HSE06 predicts that V_O–N complex near the a-HfO2/a-InGa3Zn2O8 interface (a-InGa3Zn2O8 side of interface 1, d = 0.7 Å) (remark: one site in one model; not checked against measurements) has a binding energy (positive if bound) relative to a free N atom (charge 0 before and after) of 3.47 eV. r2SCAN gives V_O–N complex near the a-Al2O3/a-InGaZn4O7 interface (a-Al2O3 side of interface 2, d = 0.4 Å) (remark: one site in one model; not checked against measurements) a binding energy (positive if bound) relative to a free N atom (charge +1 before and after) of 4.40 eV and a binding energy (positive if bound) relative to a free N atom (charge 0 before and after) of 5.37 eV. HISS predicts that an O vacancy with added N near the interface of amorphous SiO2 on amorphous InGaZnO4 (model 2) (0.5 Å into the amorphous InGaZnO4 from interface 2) (remark: one site in one model; not checked against measurements) has a binding energy (positive if bound) relative to a free N atom (charge +1 before and after) of 4.48 eV and a binding energy (positive if bound) relative to a free N atom (charge 0 before and after) of 4.87 eV. HSE06 predicts that an O vacancy with added N near the interface of amorphous HfO2 on amorphous InGaZn4O7 (0.9 Å into the amorphous InGaZn4O7 from interface 2) (remark: one site in one model; a nearby site is lower; a lower state of another sort isn't counted; a lower structure may be missing; includes a wider rearrangement of the stack; not checked against measurements) has a binding energy (positive if bound) relative to a free N atom (charge +2 before and after) of 5.14 eV, a binding energy (positive if bound) relative to a free N atom (Fermi level at the VBM of amorphous InGaZn4O7) of 9.70 eV and a binding energy (positive if bound) relative to a free N atom (Fermi level at mid-gap of amorphous InGaZn4O7) of 7.22 eV. HSE06 gives an O vacancy with added N near the interface of monoclinic HfO2(001) on amorphous SiO2 (located in the monoclinic-phase HfO2, 0.2 Å off interface #1) (remark: one site in one model; not checked against measurements) a binding energy (positive if bound) relative to a free N atom (charge 0 before and after) of 5.38 eV, a binding energy (positive if bound) relative to a free N atom (charge -1 before and after) of 8.54 eV and a binding energy (positive if bound) relative to a free N atom (Fermi level at the CBM of monoclinic HfO2) of 8.43 eV. r2SCAN predicts that a near-interfacial (V_O + N) defect in the a-Al2O3/bixbyite In2O3(001) heterostructure (in the bixbyite In2O3 region, d = 7.3 Å from interface 1) (remark: one site in one model; includes a wider rearrangement of the stack; not checked against measurements) has a binding energy (positive if bound) relative to a free N atom (Fermi level at the VBM of bixbyite In2O3) of 1.95 eV. HSE06 predicts that a regular Si-Si bond with added N near the interface of nitrided SiO2 on Si(001) (1.2 Å deep in Si, measured from interface 1) (remark: one site in one model; not checked against measurements) has a binding energy (positive if bound) relative to a free N atom (charge 0 before and after) of 4.76 eV, a binding energy (positive if bound) relative to a free N atom (Fermi level at the VBM of Si) of 4.76 eV, a binding energy (positive if bound) relative to a free N atom (Fermi level at mid-gap of Si) of 5.08 eV and a binding energy (positive if bound) relative to a free N atom (Fermi level at the CBM of Si) of 5.64 eV. r2SCAN predicts that an O vacancy with added N near the interface of orthorhombic Hf0.5Zr0.5O2(100) on amorphous SiO2 (located 0.7 Å inside the orthorhombic Hf0.5Zr0.5O2 layer from interface 1) (remark: one site in one model; includes a wider rearrangement of the stack; not checked against measurements) has a binding energy (positive if bound) relative to a free N atom (charge +2 before and after) of 1.99 eV and a binding energy (positive if bound) relative to a free N atom (charge +1 before and after) of 3.99 eV. r2SCAN gives V_O–N complex near the a-Al2O3/a-InGaZnO4 interface (a-Al2O3 side of interface 1, d = 0.6 Å) (remark: one site in one model; a lower structure may be missing; not checked against measurements) a binding energy (positive if bound) relative to a free N atom (Fermi level at the CBM of amorphous InGaZnO4) of 3.08 eV. HISS predicts that V_O–N complex near the a-Al2O3/a-InGa3Zn2O8 interface (a-Al2O3 side of interface 1, d = 1.2 Å) (remark: one site in one model; a nearby site is lower; a lower state of another sort isn't counted; includes a wider rearrangement of the stack; a lower structure may be missing; not checked against measurements) has a binding energy (positive if bound) relative to a free N atom (charge +2 before and after) of 2.06 eV, a binding energy (positive if bound) relative to a free N atom (Fermi level at the VBM of amorphous InGa3Zn2O8) of 3.81 eV and a binding energy (positive if bound) relative to a free N atom (Fermi level at mid-gap of amorphous InGa3Zn2O8) of 2.06 eV. HSE06 gives V_O–N complex near the a-HfO2/a-In2O3 interface (a-HfO2 side of interface 1, d = 1.0 Å) (remark: one site in one model; a lower structure may be missing; includes a wider rearrangement of the stack; not checked against measurements) a binding energy (positive if bound) relative to a free N atom (charge +2 before and after) of 2.84 eV, a binding energy (positive if bound) relative to a free N atom (Fermi level at the VBM of amorphous In2O3) of 6.23 eV and a binding energy (positive if bound) relative to a free N atom (Fermi level at mid-gap of amorphous In2O3) of 4.19 eV. HSE06 predicts that V_O–N complex near the a-Al2O3/a-SiO2 interface (a-Al2O3 side of interface 1, d = 1.2 Å) (remark: one site in one model; includes a wider rearrangement of the stack; not checked against measurements) has a binding energy (positive if bound) relative to a free N atom (charge +1 before and after) of 4.74 eV. HISS gives V_O–N complex near the a-HfO2/a-In3GaZn2O8 interface (a-In3GaZn2O8 side of interface 1, d = 6.4 Å) (remark: one site in one model; not checked against measurements) a binding energy (positive if bound) relative to a free N atom (charge 0 before and after) of 3.52 eV. r2SCAN gives an O vacancy with added N near the interface of amorphous Al2O3 on amorphous In3GaZn2O8 (0.4 Å into the amorphous Al2O3 from interface 2) (remark: one site in one model; a nearby site is lower; a lower state of another sort isn't counted; includes a wider rearrangement of the stack; a lower structure may be missing; not checked against measurements) a binding energy (positive if bound) relative to a free N atom (charge +2 before and after) of 2.71 eV, a binding energy (positive if bound) relative to a free N atom (Fermi level at the VBM of amorphous In3GaZn2O8) of 4.02 eV, a binding energy (positive if bound) relative to a free N atom (Fermi level at mid-gap of amorphous In3GaZn2O8) of 2.84 eV and a binding energy (positive if bound) relative to a free N atom (Fermi level at the CBM of amorphous In3GaZn2O8) of 3.69 eV. HISS predicts that the oxygen vacancy with added nitrogen near the interface between HfO2 and (001) silicon (0.3 Å into the amorphous HfO2 from interface 1, the upper (001) face of Si against HfO2) (remark: one site in one model; includes a wider rearrangement of the stack; not checked against measurements) has a binding energy (positive if bound) relative to a free N atom (charge +1 before and after) of 7.84 eV.